crystal; space group; system; theory; remark; result
MgTiIrPt; #119; (100) slab, slab thickness = 10.3 Å; DFT (PBEsol); -; calculated VBM–CBM gap 0.00 eV
CaMn2SnO6; #146; substitutional gallium on the tin site, 1/4 substitution; r2SCAN+rVV10; -; "net magnetic moment of the simulation cell (spin only) 31 μ_B; maximum local spin moment 3.866 μ_B"
Sn3Br2I4; #164; substitutional indium on the tin site (next to 3 Br and 3 I), 1/12 substitution; DFT (LDA); doubtful: the moment doesn't fit the electron count, so bands are partly filled on this k-mesh; "net magnetic moment of the simulation cell (spin only) 0.552 μ_B; maximum local spin moment 0.175 μ_B"
AgIn6Au5Sn3; #1; substitutional gallium on the indium site (site 1 of 6), 1/12 substitution; hybrid DFT (HSE06); -; energy of substitution 0.22 eV
K2HgSeTe; #11; (010) slab, slab thickness = 9.1 Å; DFT (PBEsol); -; IP 4.71 eV
NbW2S3Se3; #156; -; HSE03; -; density of electronic states g(E) within roughly 0.4 eV on either side of the Fermi level 0.233 states/eV per atom
Sr3Pd4Sn7; #2; substitutional gold on the palladium site (5-fold site), 1/8 substitution; DFT (r2SCAN); -; energy of substitution 0.42 eV
Sc4SbBi3; P2/c; (010) surface, 8.3 Å film; hybrid DFT (HSE06); -; vacuum work function 4.05 eV